GGA-PBEsol predicts that GaAl2As3 [P3m1, #156] (keeping the GaAl2P3 lattice) has a Voigt–Reuss–Hill shear modulus of 40.01 GPa, a VRH Young's modulus of 107.5 GPa, a C11 of 178.2 GPa, a C12 of 87.84 GPa and a C13 of 77.98 GPa.
SevenNet-0 (machine-learned potential) gives NbMo [Pm-3m, #221] a polycrystalline longitudinal sound velocity of 5.437 km s⁻¹, a S-wave velocity of the polycrystalline material of 1.960 km s⁻¹ and a θ_D from elastic constants of 257.7 K. Experimentally, Nb0.5Mo0.5 (alloy, bcc, Im-3m) has a Debye temperature of 380 K (calorimetric).
LDA predicts that TiSi [Cmmm, #65] has a lattice constant a of 3.578 angstrom, a unit-cell parameter b of 4.098 angstrom, a c lattice constant of 3.768 angstrom, a D_calc of 4.565 g/cc and an avg. NN distance r_NN of 2.598 angstrom. In the lab, TiSi (Pnma) shows a density of 4.32 g/cm³ (X-ray).
PET-OMAD-S (machine-learned potential) predicts that In4BAsSb4 [R-3m, #166] has an average volume per atom of 24 Å³/atom.
SCAN predicts that antiperovskite Rb3AuO has a bulk modulus K of 19 GPa.
GGA-PBEsol predicts that Sr2CoTeO6 [I4/m] has a ΔE_f of -1.9 eV atom⁻¹.
GFN1-xTB (tight binding) gives B6P5N [Cm, #8] ([100]–[010] shear strain: +3%) a calculated bandgap of 1.9 eV.
GGA-PBE predicts that WC-type NbN [P-6m2, #187] ((10-10) in-plane biaxial strain of -3.6%) has a softest optical mode frequency at q = 0 (negative if unstable) of 552.2 cm-1.
r²SCAN gives Cs2Te [P6_3/mmc, #194] an average volume per atom of 49 Å³/atom.
LDA predicts that MgZnGa4O8 [F-43m] (+2.4% biaxial strain in the (110) plane) has a calculated bandgap of 2.2 eV. In experiments on unstrained Zn0.5Mg0.5Ga2O4 (alloy, spinel, Fd-3m), the optical gap is 4.75 eV (single crystal, optical absorption).
PBE+D3 predicts that Hg5S4Se [R3m, #160] has a calculated bandgap of 0.0 eV.
PBE+D3(BJ) predicts that In3GaSe4 [P3m1] (+1.5% uniaxial strain along [1-100]) has a mean strain normal to the load axis of -0.366 %.